Simulation summary

We ran BEEF-vdW on In2Ge2Ga2Te3Se3 (Amm2) (remark: doubtful: the cell and its end members may not have kept one structure) and found that its energy of mixing from InGeGaTe3 and InGeGaSe3 in the I4mm structure is 12.31 meV/atom. When Cs3Bi2Br9 (P-3m1) (-1.5% biaxial strain in the (0001) plane) is calculated with PET-OMat-S (machine-learned potential), the energy relative to the unstrained cell is 0.956 meV/atom and the mean in-plane stress, positive in tension is -0.252 GPa. We ran PBEsol on Li₇O₆Ta (R3, #146) (biaxially strained by -0.75% in the (112̄0) plane) and found that its volume is 9.1 Å³ per atom. When MoRu (Pm3̄m, #221) is calculated with v2-sregTM, the mean Fermi velocity is 4.104 10⁵ m/s. We ran LDA+U on CoCu₂IrS₄ (Pm, #6) and found that its electron effective mass is 0.45 electron masses. When CoNi2MgC (P4/mmm) is calculated with rVV10, the volume is 11.2 Å³ per atom. We ran PET-MAD-S 1.6 (machine-learned potential) on Ga₂NiZr₆ (P6̄2m, #189) (P = 4 GPa) and found that its lowest optical phonon at the zone centre (negative if imaginary) is 101.8 cm⁻¹. When Cu₃IrMg₂ (R3̄m, #166) is calculated with PBEsol, the volume is 14.3 Å³ per atom. We ran LDA+SOC on NbSnS2Se2 (P-6m2) and found that its density of states within about 0.2 eV of the Fermi level is 0.592 states/eV per atom. When BGa₃P₄ (P4̄m2, #115) (+2.25% (001) biaxial strain, out-of-plane dimension fixed) is calculated with GFN1-xTB (tight binding), the energy relative to the unstrained cell is 11.08 meV/atom and the mean in-plane stress, positive in tension is 3.782 GPa. When Cd₄S₃SeTe₂Zn₂ (C2, #5) is calculated with LAK, the computed smallest direct gap is 1.325 eV. We ran PET-OMAD-S (machine-learned potential) on PtS₄Sn (Imma, #74) and found that its volume is 21.9 Å³ per atom. We ran r²SCAN on IrAl2 (P-62m) and found that its resistivity from phonons at 300 K (in the basal plane) is 8.557 μΩ cm, its resistivity from phonons at 300 K (along c) is 16.82 μΩ cm, its electron-phonon coupling constant λ is 0.198 and its electrons' mean free path at 300 K is 20.53 nm. We ran r²SCAN on AsGa₂Sb (P4̄m2, #115) (biaxially strained by +0.75% in the (001) plane) and found that its strain normal to the (001) plane is -0.658 %. When LiRhTe₂ (P3̄m1, #164) is calculated with PBEsol, the volume is 20.8 Å³ per atom. When BaNa₄P₂ (R3̄m, #166) is calculated with PET-MAD-S 1.6 (machine-learned potential), the formation energy is -0.68 eV per atom.